- Ni₂GaGe₃ (nickel gallium germanide) (R3m), point defect Hᵢ: r2SCAN binding energy of a single interstitial H atom -1.00 eV, ΔV_rel(H_i) 6.5 Å3, change in the cell's net magnetic moment due to a single hydrogen interstitial 0.00 Bohr magnetons
- Nd₂Pd₂₁As₆ (neodymium palladium arsenide) (Fm3̄m), point defect Hᵢ: r2SCAN (remark: 4f moments left out) binding energy of a single interstitial H atom -0.24 eV, ΔV_rel(H_i) 3.4 Å3, change in the cell's net magnetic moment due to a single hydrogen interstitial 0.00 Bohr magnetons
- ordered Sn₀.₁₂₅Ge₀.₈₇₅ (P4̄3m), point defect Hᵢ: r2SCAN binding energy of a single interstitial H atom -1.43 eV, ΔV_rel(H_i) 16.7 Å3, change in the cell's net magnetic moment due to a single hydrogen interstitial 0.00 Bohr magnetons
- NbW₂Mo intermetallic (Immm), point defect Hᵢ: r2SCAN binding energy of a single interstitial H atom -0.31 eV, ΔV_rel(H_i) 2.9 Å3, change in the cell's net magnetic moment due to a single hydrogen interstitial 0.00 Bohr magnetons